Computed values

Task: estimate the PET-OMat-S (machine-learned potential) result for Ti3HfSi3Ge (Pm).
Answer: G_VRH 84.87 GPa and VRH Young's modulus 212.3 GPa

Task: estimate the PET-OMat-S (machine-learned potential) result for PbSiGe2 (P-4m2).
Answer: G_VRH 24.46 GPa, VRH Young's modulus 62.79 GPa, elastic constant C11 82.38 GPa, elastic constant C12 29.05 GPa, elastic constant C13 35.89 GPa and elastic constant C33 69.18 GPa

Task: estimate the MEAM (force field) result for Ni3Co3Fe2 (P-4m2).
Answer: G_VRH 84.18 GPa, VRH Young's modulus 221.5 GPa, elastic constant C11 280.3 GPa, elastic constant C12 163.9 GPa, elastic constant C13 159.0 GPa and elastic constant C33 279.1 GPa

Measurements on GaSb (F-43m) find a Young's modulus of 85 GPa (polycrystal, 298 K). Measurements on GaSb (phase not stated) find a shear modulus of 34.2 GPa (isotropic average).
Q: What does r²SCAN give for wurtzite gallium antimonide?
A: The G_VRH is 32.49 GPa, the VRH Young's modulus is 81.12 GPa, the elastic constant C11 is 99.77 GPa, the elastic constant C12 is 37.89 GPa and the elastic constant C13 is 21.47 GPa.

As measured, InN (wurtzite, P63mc) has a Knoop hardness of 1140 kgf/mm².
Task: estimate the GGA-PBE result for InN (indium(III) nitride) (F-43m).
Answer: G_VRH 51.32 GPa, VRH Young's modulus 134.7 GPa, E − EWZ 9.95 meV atom⁻¹, νH 0.313, Vickers hardness (empirical model) 7.749 GPa and polycrystalline P-wave velocity 5.361 km/s

When SiC (6H, P63mc) is measured, the Knoop hardness is 2480 kgf/mm², or 24.32 GPa. When SiC (alpha, P63mc) is measured, the Young's modulus is 448 GPa (293 K) and the Poisson's ratio is 0.142 (ceramic, 298 K, sintered, >98 wt% SiC, bulk density 3.14-3.18 g/cm3). When SiC (α, P63mc) is measured, the shear modulus is 197 GPa.
Q: What does GFN1-xTB (tight binding) give for SiC (silicon carbide) (P3m1)?
A: The G_VRH is 135.3 GPa, the VRH Young's modulus is 332.5 GPa, the total-energy difference E − E_P63mc is 2.55 meV atom⁻¹, the νH is 0.228 and the Vickers hardness (empirical model) is 20.44 GPa.

Task: estimate the PET-OMat-S (machine-learned potential) result for Ge6SeTe5 (Cm).
Answer: G_VRH 18.88 GPa, VRH Young's modulus 46.67 GPa, νH 0.236, polycrystalline P-wave velocity 3.079 km/s, shear sound speed (polycrystalline) 1.810 km/s and Debye characteristic temperature from elastic data 197.4 K

Q: What does r²SCAN give for InBPSb (R3m) (at 3 GPa)?
A: The G_VRH is 50.69 GPa, the VRH Young's modulus is 128.1 GPa, the elastic constant C11 is 161.6 GPa, the elastic constant C12 is 49.82 GPa and the elastic constant C13 is 45.59 GPa.

Q: What does PET-MAD-S 1.6 (machine-learned potential) give for CaSrO2 (R-3m) (at 4 GPa)?
A: The G_VRH is 70.69 GPa, the VRH Young's modulus is 174.0 GPa, the elastic constant C11 is 193.9 GPa, the elastic constant C12 is 59.35 GPa, the elastic constant C13 is 65.89 GPa and the elastic constant C33 is 198.4 GPa.

Task: estimate the GFN1-xTB (tight binding) result for zinc-blende SiGe (F-43m).
Answer: G_VRH 39.21 GPa, VRH Young's modulus 100.5 GPa, elastic constant C11 114.5 GPa, elastic constant C12 57.29 GPa and elastic constant C44 48.43 GPa

Q: What does PET-OMat-S (machine-learned potential) give for Co6PtNi (P-6m2)?
A: The G_VRH is 93.00 GPa, the VRH Young's modulus is 232.3 GPa, the elastic constant C11 is 284.6 GPa, the elastic constant C12 is 98.51 GPa, the elastic constant C13 is 72.91 GPa and the elastic constant C33 is 330.4 GPa.

Task: estimate the PET-OMAD-S (machine-learned potential) result for SnGe4SeTe4 (Cm).
Answer: G_VRH 23.84 GPa, VRH Young's modulus 59.23 GPa, νH 0.242, polycrystalline P-wave velocity 3.329 km/s, shear sound speed (polycrystalline) 1.943 km/s and Debye characteristic temperature from elastic data 215.9 K

Q: What does PET-OMat-S (machine-learned potential) give for Al4GaN5 (R3m)?
A: The G_VRH is 120.6 GPa, the VRH Young's modulus is 297.6 GPa, the elastic constant C11 is 380.8 GPa, the elastic constant C12 is 105.4 GPa, the elastic constant C13 is 72.31 GPa and the elastic constant C33 is 414.3 GPa.

In experiments on MgO (Fm-3m), the shear modulus is 128 GPa (recommended reference value G0, fully dense), the Young's modulus is 320 GPa (cubic), the C11 is 296 GPa (periclase, single crystal), the C12 is 95.3 GPa (periclase, single crystal, 298 K) and the C44 is 156 GPa (cubic, single crystal, 298 K).
Q: What does GGA-PBE give for B1 magnesia?
A: The G_VRH is 118.8 GPa, the VRH Young's modulus is 279.7 GPa, the elastic constant C11 is 260.8 GPa, the elastic constant C12 is 86.45 GPa and the elastic constant C44 is 146.1 GPa.

Task: estimate the GGA-PBE result for Ga2AlP3 (P3m1).
Answer: G_VRH 49.72 GPa, VRH Young's modulus 123.1 GPa, elastic constant C11 153.4 GPa, elastic constant C12 45.69 GPa and elastic constant C13 36.19 GPa

Task: estimate the SevenNet-0 (machine-learned potential) result for TiPbBa2O6 (P4mm).
Answer: G_VRH 61.56 GPa, VRH Young's modulus 152.9 GPa, elastic constant C11 212.3 GPa, elastic constant C12 66.55 GPa, elastic constant C13 56.96 GPa and elastic constant C33 129.2 GPa

Task: estimate the PET-OMat-S (machine-learned potential) result for AlVScC (P-6m2).
Answer: G_VRH 70.50 GPa, VRH Young's modulus 174.5 GPa, elastic constant C11 202.1 GPa, elastic constant C12 67.05 GPa, elastic constant C13 63.61 GPa and elastic constant C33 204.7 GPa

Task: estimate the GGA-PBE result for InGaAlSb3 (P3m1) (remark: doubtful).
Answer: G_VRH 22.96 GPa, VRH Young's modulus 58.37 GPa, elastic constant C11 73.88 GPa, elastic constant C12 31.18 GPa, elastic constant C13 20.63 GPa and elastic constant C33 89.91 GPa

Q: What does PET-OMat-S (machine-learned potential) give for W3ZrSi2Ge2 (Pmm2) (remark: doubtful: it relaxed to a cell whose proportions differ from the given one's by over 8%)?
A: The G_VRH is 62.37 GPa and the VRH Young's modulus is 166.9 GPa.

Task: estimate the rigid-ion Morse (force field) result for Sn2GeSiO8 (C2/m).
Answer: G_VRH 130.0 GPa, VRH Young's modulus 333.0 GPa, νH 0.281, polycrystalline P-wave velocity 8.276 km/s, shear sound speed (polycrystalline) 4.569 km/s and Debye characteristic temperature from elastic data 695.3 K

Q: What does MACE-MPA-0 (machine-learned potential) give for Mo7WN8 (Cm) (remark: doubtful)?
A: The G_VRH is 196.1 GPa, the VRH Young's modulus is 499.9 GPa, the νH is 0.275, the polycrystalline P-wave velocity is 7.905 km/s, the shear sound speed (polycrystalline) is 4.406 km/s and the Debye characteristic temperature from elastic data is 679.3 K.

Task: estimate the EAM (force field) result for FePtPd6 (P4/mmm).
Answer: G_VRH 60.15 GPa, VRH Young's modulus 164.1 GPa, elastic constant C11 251.4 GPa, elastic constant C12 178.1 GPa, elastic constant C13 177.2 GPa and elastic constant C33 242.5 GPa

Task: estimate the PET-OMAD-S (machine-learned potential) result for NbTa4C5 (C2/m).
Answer: G_VRH 153.4 GPa and VRH Young's modulus 393.5 GPa

Q: What does LDA give for Li2SeO3 (Cc)?
A: The G_VRH is 29.43 GPa, the VRH Young's modulus is 75.85 GPa, the νH is 0.289, the polycrystalline P-wave velocity is 5.235 km/s and the shear sound speed (polycrystalline) is 2.853 km/s.